DFT results

- cubic Ba2NiSbO6 (space group Fm-3m, cubic), silicon substituting for antimony (Si(Sb)), 1/4 substitution: v2-sregTM D(E) averaged from about 0.4 eV below to about 0.4 eV above EF 0.365 states/eV per atom
- cubic Cr4GeSe8 (space group F-43m, cubic), neutral chromium vacancy (V(Cr)), periodic cell with 26 atoms: hybrid DFT (HSE06) D(E) averaged from about 0.4 eV below to about 0.4 eV above EF 0.121 states/eV per atom, spin polarisation near the Fermi level 63.80 %, net spin magnetization integrated over the cell 17.75 Bohr magnetons, largest local spin magnetic moment μ_spin 3.056 Bohr magnetons